Calculated properties

compound  case  functional  remark  equilibrium length of the product's new Sn-Cl bond [Å]
fluorinated rutile-phase SnO₂(110) carrying 4.7 on-top F and 4.7 bridging F per nm²  etch step *SnF2 + HCl(g) → *SnF2-Cl + H (on 1 O) (HCl splitting its H-Cl bond), at a site with one Sn that starts bonded to O at 2.02, O at 2.02, O at 2.03, O at 2.03, F at 2.08 and F at 2.08 Å, 1.29 nm² cell  r2SCAN+rVV10  sensitive to the slab's thickness  2.45